Simulation summary

DFT (r2SCAN) predicts that CuRhF6 in P-31c has a bulk modulus of 74 GPa.
DFT (r2SCAN) predicts that CrNiIr2 in No. 47 has a bulk modulus of 253 GPa.
DFT (r2SCAN) gives ScPtSi3 in No. 10 a bulk modulus of 132 GPa.
r²SCAN+rVV10 gives Hf2Se3S in No. 164 a bulk modulus of 36 GPa.
DFT (r2SCAN) gives V6MnRu in No. 38 a bulk modulus of 158 GPa.
r²SCAN+U gives K14Fe4O13 in No. 14 a bulk modulus of 46 GPa.
DFT (r2SCAN) predicts that Mg3Rh3In2 in Pmmm has a bulk modulus of 111 GPa.
r²SCAN+U gives LiMn3(HSeO3)6(SeO3)2 in No. 148 a bulk modulus of 37 GPa.
DFT (r2SCAN) gives RhIrSn4 in No. 123 a bulk modulus of 122 GPa.
DFT (r2SCAN) gives antiperovskite Mn3IrN in No. 221 a bulk modulus of 174 GPa.
DFT (r2SCAN) gives La5In2Sn in No. 140 a bulk modulus of 42 GPa.
DFT (r2SCAN) gives Y4PtPS2 in No. 10 a bulk modulus of 86 GPa.
DFT (r2SCAN) predicts that PrMnB4 in No. 55 has a bulk modulus of 164 GPa.
r²SCAN+rVV10 predicts that C5H8NO4Tl in No. 4 has a bulk modulus of 21 GPa.
DFT (r2SCAN) gives RuIrCuSi in No. 216 a bulk modulus of 277 GPa.
DFT (r2SCAN) predicts that IrPt3 in No. 129 has a bulk modulus of 294 GPa.
r²SCAN+U gives ZnNiPdF6 in No. 163 a bulk modulus of 103 GPa.
r²SCAN+rVV10 predicts that Cd(C4H3N2Cl)2(SCN)2 in No. 2 has a bulk modulus of 13 GPa.
DFT (r2SCAN) gives YScZnAl in No. 216 a bulk modulus of 73 GPa.
DFT (r2SCAN) predicts that Ni4IrZn5 in No. 123 has a bulk modulus of 180 GPa.
r²SCAN+rVV10 gives Ta2Se3 in No. 12 a bulk modulus of 52 GPa.
DFT (r2SCAN) gives NaPO3NH3 in P63 a bulk modulus of 44 GPa.
DFT (r2SCAN) predicts that Pd6Bi2P in No. 225 has a bulk modulus of 134 GPa.
DFT (r2SCAN) gives ScPt5Al in No. 123 a bulk modulus of 198 GPa.
DFT (r2SCAN) predicts that LaMg2Al9 in R-3m has a bulk modulus of 72 GPa.
DFT (r2SCAN) gives Mg5In in No. 65 a bulk modulus of 43 GPa.
DFT (r2SCAN) predicts that Ca2Rh2In in C2/c has a bulk modulus of 71 GPa.
r²SCAN+rVV10 predicts that BaSrRhP in Amm2 has a bulk modulus of 52 GPa.
DFT (r2SCAN) gives Mg2Ga5 in No. 12 a bulk modulus of 57 GPa.
DFT (r2SCAN) gives Sr6Zn5Ga in Cmmm a bulk modulus of 29 GPa.
DFT (r2SCAN) predicts that Sc2Cu2Si3 in No. 63 has a bulk modulus of 125 GPa.
DFT (r2SCAN) predicts that TbNi4As2 in No. 136 has a bulk modulus of 161 GPa.